First-principles data

* reaction Ti(N(CH3)2)2Cp(NH)* → Ti(N(CH3)2)2(Cp)* + NH* on N/Ti-terminated TiN(100): optB88-vdW//rev-vdW-DF2 (remark: the same calculation in rev-vdW-DF2 missed its lab check; only an estimate, as no saddle converged) activation barrier from the adsorbed reactant 1.75 eV
* the reaction Rh(acac)(CO)2* → Rh(acac)(CO)* + CO* on Rh(111) precovered with 3.8 NH per nm², 1.57 nm² cell, acac: acetylacetonate: RPBE//rev-vdW-DF2 activation barrier from the adsorbed reactant 0.37 eV, energy of the transition state relative to the gas-phase reactant 0.13 eV, energy of the transition state less that on the clean surface, both relative to the gas 0.57 eV
* surface reaction Mo(PF₂)(PF₃)₂_ads → Mo(PF₂)(PF₃)_ads + PF₃_ads over Mo(110): optB88-vdW//rev-vdW-DF2 (remark: the same calculation in rev-vdW-DF2 missed its lab check; further bonds break past the saddle) activation barrier from the adsorbed reactant 0.38 eV
* *HCO → *CO + *H over Ru(101̄5): rev-vdW-DF2 (remark: this method missed its lab check) activation barrier from the adsorbed reactant 0.07 eV
* the reaction OCHNCHC(O)O* → CHNCHO* + CO2* on Cu(111): rev-vdW-DF2 (remark: this method missed its lab check) activation barrier from the adsorbed reactant 0.96 eV
* surface reaction SiCl₂OC(CH₃)(CHC(CH₃)(O))(ads) → acac(ads) + SiCl₂(ads) on CoSi₂(111) with Si termination, acac: acetylacetonate: optB88-vdW//rev-vdW-DF2 (remark: the same calculation in rev-vdW-DF2 missed its lab check) activation barrier from the adsorbed reactant 0.49 eV
* reaction Ru(tmm)* → Ru(CH2C(CH)CH2)* + H* on Al-terminated RuAl(100) precovered with 1.9 tmm per nm², 1.07 nm² cell, tmm: trimethylenemethane: r2SCAN+rVV10//rev-vdW-DF2 (remark: the same calculation in rev-vdW-DF2 missed its lab check on clean surfaces' barriers; the barrier may be too low, as DFT didn't follow the whole path) activation barrier from the adsorbed reactant 1.82 eV, energy of the transition state less that on the clean surface, both relative to the gas -0.07 eV
* SiI₃CH₂CHCH₂* → CH₂CHCH₂* + SiI₃* reaction on nickel-terminated δ-Ni₂Si(100) (axes b < a < c): RPBE//rev-vdW-DF2 (remark: only an estimate, as no saddle converged) activation barrier from the adsorbed reactant 0.61 eV, energy of the transition state relative to the gas-phase reactant -0.14 eV
* CHNH₂* → CHNH* + H* on the Si/Ti-terminated C54-TiSi₂(131) surface (lattice parameters a < b < c): rev-vdW-DF2 (remark: this method missed its lab check) activation barrier from the adsorbed reactant 1.03 eV
* CH₃N(CH)CH₃(ads) → CH₃N(C)CH₃(ads) + H(ads) on RhAl(110) with mixed Al/Rh termination: optB88-vdW//rev-vdW-DF2 (remark: the same calculation in rev-vdW-DF2 missed its lab check) activation barrier from the adsorbed reactant 0.56 eV
* dissociation of adsorbed cyclo[CH₂CH₂CH₂CH₂CH₂] into cyclo[CH₂CH₂CH₂CH₂CH]* and H* on Ir(111): rev-vdW-DF2 (remark: this method missed its lab check) activation barrier from the adsorbed reactant 0.61 eV, energy of the transition state relative to the gas-phase reactant -0.02 eV
* SiIOCH(CH₂N(CH₃)₂)(CH₃)* + I* formation from SiI₂OCH(CH₂N(CH₃)₂)(CH₃)* on (111)-oriented, Ni/Si-terminated NiSi: r2SCAN+rVV10//rev-vdW-DF2 (remark: the same calculation in rev-vdW-DF2 missed its lab check) activation barrier from the adsorbed reactant 0.11 eV
* the reaction SiBr2I* → SiBr2* + I* on Si-terminated Mo3Si(110): r2SCAN+rVV10//rev-vdW-DF2 (remark: the same calculation in rev-vdW-DF2 missed its lab check) activation barrier from the adsorbed reactant 0.12 eV
* reaction Mo((CH3)3CN)(NH)* → Mo((CH3)3CN)N* + H* on Mo/N-terminated β-Mo2N(001): RPBE//rev-vdW-DF2 (remark: the program warned about an electronic state) activation barrier from the adsorbed reactant 1.49 eV
* the reaction CH3C(CH2)NH2* → CH2C(CH2)NH2* + H* on Al-terminated θ-CuAl2(001): rev-vdW-DF2 (remark: this method missed its lab check) activation barrier from the adsorbed reactant 1.51 eV, energy of the transition state relative to the gas-phase reactant -0.31 eV
* *SiBrN(CH₃)₂ → *SiN(CH₃)₂ + *Br on TaSi₂(101̄2) (Si-terminated): optB88-vdW//rev-vdW-DF2 (remark: the same calculation in rev-vdW-DF2 missed its lab check) activation barrier from the adsorbed reactant 0.58 eV
* *CHC → *C2 + *H on NiSi₂(111) (Si-terminated): optB88-vdW//rev-vdW-DF2 (remark: the same calculation in rev-vdW-DF2 missed its lab check) activation barrier from the adsorbed reactant 1.32 eV
* elementary step CH₂CHCHCH* → CHCHCHCH* + H* on Si-terminated MoSi₂(101̄1) (hexagonal phase): rev-vdW-DF2 (remark: this method missed its lab check; the barrier may be far too high, as the path may not begin at the reactant's lowest pose) activation barrier from the adsorbed reactant 0.82 eV
* ligand-loss step Al(CH₃CH(CH₂)CH₃)F_ads → AlF_ads + CH₃CH(CH₂)CH₃_ads on the Al/Co-terminated CoAl(110) slab: optB88-vdW//rev-vdW-DF2 (remark: the same calculation in rev-vdW-DF2 missed its lab check) activation barrier from the adsorbed reactant 0.38 eV
* reaction Ni(tmeda)* → Ni* + tmeda* on Al/Ni-terminated NiAl(110), tmeda: tetramethylethylenediamine: r2SCAN+rVV10//rev-vdW-DF2 (remark: the same calculation in rev-vdW-DF2 missed its lab check; DFT didn't follow the whole path) activation barrier from the adsorbed reactant 1.11 eV
* reaction HCl* → Cl* + H* on Co/Si-terminated CoSi(100) precovered with 8.5 Cl per nm², 1.17 nm² of surface per periodic cell: RPBE//rev-vdW-DF2 (remark: the surface itself rearranges) activation barrier from the adsorbed reactant 1.41 eV, energy of the transition state relative to the gas-phase reactant 1.46 eV
* cyclo[CCCH₂CHCHCHCHCH]* → cyclo[CCCH₂CHCHCCHCH]* + H* on Al/Ir-terminated IrAl(110): r2SCAN+rVV10//rev-vdW-DF2 (remark: the same calculation in rev-vdW-DF2 missed its lab check) activation barrier from the adsorbed reactant 1.37 eV
* reaction Ta(N(CH3)2)2(NH)* → Ta(HN(CH3)2)(N(CH3)2)N* on N-terminated ε-TaN(10-11): r2SCAN+rVV10//rev-vdW-DF2 (remark: the same calculation in rev-vdW-DF2 missed its lab check) activation barrier from the adsorbed reactant 1.73 eV
* surface reaction Al(CH₃)₃Cl_ads → Al(CH₃)₂Cl_ads + CH₃_ads over W(110): optB88-vdW//rev-vdW-DF2 (remark: the same calculation in rev-vdW-DF2 missed its lab check; a bond is so stretched that an adsorbate may be little more than its pieces; the barrier may be far too high, as the path may not begin at the reactant's lowest pose; the path may not begin at the reactant's pose) activation barrier from the adsorbed reactant 1.37 eV